Compound; Symmetry; System; Theory; Remark; Result
gaseous SeS2; -; name: selenium disulfide; ωB97M-V without VV10//ωB97X-D3(BJ); spin-contaminated; molecular dipole moment 1.25 D
RuCp2 adsorbed on β-Si3N4(0001) with 6.0 OH and 6.0 NH per nm²; -; molecular adsorption, coverage 0.67 nm⁻²; r2SCAN+rVV10; the surface is metastable, as it has a lower form; "net charge of the adsorbed species by Bader partitioning 0.07 e; vacuum level shift upon adsorption -0.73 eV"
head-to-tail 90° domain wall on the (011) plane in Pca21 ZrO2; -; a twin that exchanges b and c, by the operation (a,c,b); HSE06 on r2SCAN+rVV10 geometries; not checked against measurements; "theoretical energy gap (of a single domain, on the supercell's k-mesh) 5.53 eV; theoretical energy gap (with the walls, on the supercell's k-mesh) 5.46 eV; upward shift of the valence band top from its single-domain position 0.06 eV; conduction band edge relative to a single domain's -0.01 eV; size of the potential step across the wall 0.21 eV"
cubic IrAl intermetallic; Pm-3m; O hopping between interstitial positions, p(H2O) = p(H2) = 1 bar, assuming a dilute solution and no compound formation; r2SCAN + harmonic transition-state theory; "not checked against measurements; the real crystal is probably full of vacancies, unlike this ideal one"; "common logarithm of the permeability coefficient in atoms per metre per second at 100 °C -28.4; common logarithm of the permeability coefficient in atoms per metre per second at 400 °C -6.7; common logarithm of the permeability coefficient in atoms per metre per second at 800 °C 3.5"